Computed values

Calculations on In diffusion via vacancies in niobium nitride (NbN) (space group P-6m2, hexagonal) (replacing nitrogen, with a nitrogen-site vacancy as its partner) with optB86b-vdW on r2SCAN geometries (remark: not checked against measurements) yield a solute-vacancy binding energy (positive if they attract) of 0.67 eV.

Calculations on Pt diffusion via vacancies in nickel disilicide (NiSi2) (space group Fm-3m, cubic) (replacing silicon, with a silicon-site vacancy as its partner) with RPBE on r2SCAN geometries (remark: not checked against measurements; a lower, disordered structure isn't counted; may not be converged with the cell's size) yield a solute-vacancy binding energy (positive if they attract) of -0.27 eV.

Calculations on Ge diffusion via vacancies in zirconium carbide (ZrC) (space group Fm-3m, cubic) (replacing zirconium, with a zirconium-site vacancy as its partner) with RPBE on r2SCAN geometries (remark: not checked against measurements) yield a solute-vacancy binding energy (positive if they attract) of 2.86 eV.

With r2SCAN, we obtain for Ge diffusion via vacancies in Nb4N3 (niobium nitride) (space group I4/mmm, tetragonal) (replacing niobium, with a niobium-site vacancy as its partner) (remark: not checked against measurements) a solute-vacancy binding energy (positive if they attract) of 0.43 eV.

Calculations on Mn diffusion via vacancies in rhodium aluminide (RhAl) (space group Pm-3m, cubic) (replacing aluminum, with an aluminum-site vacancy as its partner) with PBEsol on r2SCAN geometries (remark: not checked against measurements) yield a solute-vacancy binding energy (positive if they attract) of -0.07 eV.

Calculations on Sn diffusion via vacancies in molybdenum monocarbide (MoC) (space group P-6m2, hexagonal) (replacing carbon, with a carbon-site vacancy as its partner) with PBEsol on r2SCAN geometries (remark: not checked against measurements) yield a solute-vacancy binding energy (positive if they attract) of 0.36 eV.

Calculations on Zr diffusion via vacancies in OsAl intermetallic (space group Pm-3m, cubic) (from substitutional Zr on the Os sublattice plus an Os vacancy, the most stable pair having Zr on an Al site) with r2SCAN (remark: not checked against measurements; the host rearranges differently round the pair and the lone vacancy) yield a solute-vacancy binding energy (positive if they attract) of 0.53 eV.

With optB86b-vdW on r2SCAN geometries, we obtain for Sn diffusion via vacancies in Ru2Al3 intermetallic (space group I4/mmm, tetragonal) (from substitutional Sn on the Ru sublattice plus an Ru vacancy, the most stable pair having Sn on an Al site) (remark: not checked against measurements; the host rearranges differently round the pair and the lone vacancy) a solute-vacancy binding energy (positive if they attract) of 0.55 eV.

Calculations on Fe diffusion via vacancies in trimolybdenum silicide (Mo3Si) (space group Pm-3n, cubic) (replacing molybdenum, with a molybdenum-site vacancy as its partner) with PBEsol on r2SCAN geometries (remark: not checked against measurements) yield a solute-vacancy binding energy (positive if they attract) of 0.19 eV.

With PBEsol on r2SCAN geometries, we obtain for Sb diffusion via vacancies in nickel monoaluminide (NiAl) (space group Pm-3m, cubic) (replacing aluminum, with an aluminum-site vacancy as its partner) (remark: not checked against measurements; in the lowest pair an atom of Ni has filled the Al vacancy and left its own site empty) a solute-vacancy binding energy (positive if they attract) of 0.66 eV.

Calculations on Bi diffusion via vacancies in Ti2AlC (titanium aluminum carbide) (space group P6_3/mmc, hexagonal) (replacing aluminum, with an aluminum-site vacancy as its partner) with RPBE on r2SCAN geometries (remark: not checked against measurements) yield a solute-vacancy binding energy (positive if they attract) of 0.25 eV.

With optB86b-vdW on r2SCAN geometries, we obtain for Os diffusion via vacancies in niobium carbide (NbC) (space group Fm-3m, cubic) (replacing niobium, with a niobium-site vacancy as its partner) (remark: not checked against measurements) a solute-vacancy binding energy (positive if they attract) of 0.29 eV.

With optB86b-vdW on r2SCAN geometries, we obtain for Sn migration by the vacancy mechanism in IrSi (space group Pnma) (on Si's site, paired with a vacancy of Si, axes b < a < c) (remark: not checked against measurements) a solute-vacancy binding energy (positive if they attract) of 0.38 eV.

Calculations on Pt migration by the vacancy mechanism in TiSi2 (space group Cmcm) (on Ti's site, paired with a vacancy of Ti, axes a < c < b) with r2SCAN (remark: not checked against measurements) yield a solute-vacancy binding energy (positive if they attract) of 0.26 eV.

Calculations on Pd diffusion via vacancies in tungsten carbide (WC) (space group P-6m2, hexagonal) (replacing tungsten, with a tungsten-site vacancy as its partner) with optB86b-vdW on r2SCAN geometries (remark: not checked against measurements) yield a solute-vacancy binding energy (positive if they attract) of 0.87 eV.

With r2SCAN, we obtain for Mg diffusion via vacancies in tantalum diboride (TaB2) (space group P6/mmm, hexagonal) (replacing tantalum, with a tantalum-site vacancy as its partner) (remark: not checked against measurements; the ideal crystal is unstable in this method; a structure wasn't relaxed in its final electronic state) a solute-vacancy binding energy (positive if they attract) of 0.02 eV.

Calculations on Sc migration by the vacancy mechanism in AuAl2 (space group Fm-3m) (on Al's site, paired with a vacancy of Al) with PBEsol on r2SCAN geometries (remark: not checked against measurements) yield a solute-vacancy binding energy (positive if they attract) of 0.13 eV.

Calculations on Sc diffusion via vacancies in dimolybdenum carbide (Mo2C) (space group Pbcn, orthorhombic) (substituting for Mo, with an Mo vacancy partner, cell setting a < c < b) with RPBE on r2SCAN geometries (remark: not checked against measurements) yield a solute-vacancy binding energy (positive if they attract) of 0.15 eV.

With optB86b-vdW on r2SCAN geometries, we obtain for In diffusion via vacancies in RuTi intermetallic (space group Pm-3m, cubic) (replacing titanium, with a titanium-site vacancy as its partner) (remark: not checked against measurements) a solute-vacancy binding energy (positive if they attract) of -0.16 eV.